Task: estimate the a collision-limit estimate on ωB97M-V//PBE0-D3(BJ) result for the gas-phase reaction MnI3 → MnI2 + I (remark: not checked against measurements; spin-contaminated).
Answer: log10 of an upper bound on the high-pressure rate constant in s⁻¹ (200 °C) 7.3, log10 of an upper bound on the high-pressure rate constant in s⁻¹ (300 °C) 8.6 and log10 of an upper bound on the high-pressure rate constant in s⁻¹ (400 °C) 9.6

Q: What does a collision-limit estimate on r2SCAN-D4//PBE0-D3(BJ) give for the gas-phase reaction Al(iPr-fmd)3 → Al(iPr-fmd)2 + iPr-fmd (iPr-fmd: N,N'-diisopropylformamidinato) (remark: not checked against measurements)?
A: The log10 of an upper bound on the high-pressure rate constant in s⁻¹ (200 °C) is -25.5, the log10 of an upper bound on the high-pressure rate constant in s⁻¹ (300 °C) is -17.0 and the log10 of an upper bound on the high-pressure rate constant in s⁻¹ (400 °C) is -11.1.

Task: estimate the a collision-limit estimate on ωB97M-V//PBE0-D3(BJ) result for the gas-phase reaction GaCl2(NHMe) → GaCl2 + NHMe (remark: not checked against measurements).
Answer: log10 of an upper bound on the high-pressure rate constant in s⁻¹ (200 °C) -17.4, log10 of an upper bound on the high-pressure rate constant in s⁻¹ (300 °C) -11.1 and log10 of an upper bound on the high-pressure rate constant in s⁻¹ (400 °C) -6.6

Q: What does a collision-limit estimate on ωB97M-V//PBE0-D3(BJ) give for the gas-phase reaction SiH3(NEt2) → SiH3 + NEt2 (remark: not checked against measurements)?
A: The log10 of an upper bound on the high-pressure rate constant in s⁻¹ (200 °C) is -22.3, the log10 of an upper bound on the high-pressure rate constant in s⁻¹ (300 °C) is -15.2 and the log10 of an upper bound on the high-pressure rate constant in s⁻¹ (400 °C) is -10.2.

Task: estimate the a collision-limit estimate on ωB97M(2)//PBE0-D3(BJ) result for the gas-phase reaction Ti(NMe2)3(OSiMe3) → Ti(NMe2)3 + OSiMe3 (remark: not checked against measurements).
Answer: log10 of an upper bound on the high-pressure rate constant in s⁻¹ (200 °C) -39.2, log10 of an upper bound on the high-pressure rate constant in s⁻¹ (300 °C) -28.9 and log10 of an upper bound on the high-pressure rate constant in s⁻¹ (400 °C) -21.7

Q: What does a collision-limit estimate on r2SCAN-D4//PBE0-D3(BJ) give for the gas-phase reaction LaCp3(NCMe) → LaCp3 + MeCN (NCMe: acetonitrile) (remark: not checked against measurements)?
A: The log10 of an upper bound on the high-pressure rate constant in s⁻¹ (200 °C) is 9.6, the log10 of an upper bound on the high-pressure rate constant in s⁻¹ (300 °C) is 10.9 and the log10 of an upper bound on the high-pressure rate constant in s⁻¹ (400 °C) is 11.8.

Task: estimate the a collision-limit estimate on ωB97M-V//PBE0-D3(BJ) result for the gas-phase reaction TaF5(py) → TaF5 + pyridine (py: pyridine) (remark: not checked against measurements).
Answer: log10 of an upper bound on the high-pressure rate constant in s⁻¹ (200 °C) 2.9, log10 of an upper bound on the high-pressure rate constant in s⁻¹ (300 °C) 5.6 and log10 of an upper bound on the high-pressure rate constant in s⁻¹ (400 °C) 7.5

Task: estimate the a collision-limit estimate on CCSD(T)//PBE0-D3(BJ) result for the gas-phase reaction CoCp(C2Me2)(CO) → CoCp(CO) + butyne (C2Me2: 2-butyne, butyne: 2-butyne) (remark: not checked against measurements; a large T1 diagnostic).
Answer: log10 of an upper bound on the high-pressure rate constant in s⁻¹ (200 °C) 4.7, log10 of an upper bound on the high-pressure rate constant in s⁻¹ (300 °C) 7.2 and log10 of an upper bound on the high-pressure rate constant in s⁻¹ (400 °C) 9.0

Q: What does a collision-limit estimate on ωB97M(2)//PBE0-D3(BJ) give for the gas-phase reaction SbH2(iPr) → SbH2 + iPr (remark: not checked against measurements)?
A: The log10 of an upper bound on the high-pressure rate constant in s⁻¹ (200 °C) is -5.5, the log10 of an upper bound on the high-pressure rate constant in s⁻¹ (300 °C) is -1.3 and the log10 of an upper bound on the high-pressure rate constant in s⁻¹ (400 °C) is 1.6.

Task: estimate the a collision-limit estimate on PBE0-D3(BJ) result for the gas-phase reaction Ta(tBu)Cl4 → TaCl4 + tBu (remark: not checked against measurements).
Answer: log10 of an upper bound on the high-pressure rate constant in s⁻¹ (200 °C) 1.6, log10 of an upper bound on the high-pressure rate constant in s⁻¹ (300 °C) 4.7 and log10 of an upper bound on the high-pressure rate constant in s⁻¹ (400 °C) 6.9

Q: What does a collision-limit estimate on PBE0-D3(BJ) give for the gas-phase reaction ZrCl3 → ZrCl2 + Cl (remark: not checked against measurements; a ground state's spin is unsure)?
A: The log10 of an upper bound on the high-pressure rate constant in s⁻¹ (200 °C) is -39.1, the log10 of an upper bound on the high-pressure rate constant in s⁻¹ (300 °C) is -29.3 and the log10 of an upper bound on the high-pressure rate constant in s⁻¹ (400 °C) is -22.4.

Q: What does a collision-limit estimate on r2SCAN-D4//PBE0-D3(BJ) give for the gas-phase reaction InEtCl2 → InEtCl + Cl (remark: not checked against measurements)?
A: The log10 of an upper bound on the high-pressure rate constant in s⁻¹ (200 °C) is -23.7, the log10 of an upper bound on the high-pressure rate constant in s⁻¹ (300 °C) is -16.6 and the log10 of an upper bound on the high-pressure rate constant in s⁻¹ (400 °C) is -11.5.